r²SCAN run on La2Pd5Zn4 [Fmmm] finished: spectral reflectance R(λ) at 450 nm = 52 %, spectral reflectance R(λ) at 550 nm = 55 %, spectral reflectance R(λ) at 633 nm = 57 %, spectral reflectance R(λ) at 650 nm = 58 %